First-principles data

formula; space group; theory; remark; largest local moment [Bohr magnetons]; Js [T]; absolute value of the spin polarization at EF [%]; energy of the lowest non-ferromagnetic order relative to the ferromagnetic state [meV per magnetic atom]
monoclinic Co2TiO6; No. 14; r2SCAN; -; 0.57; 0.28; 100; 5
rhombohedral Mg4Ni6Ge2AsO16; No. 160; r2SCAN; the magnetic order is undecided; 1.56; 0.00; 0.00; -27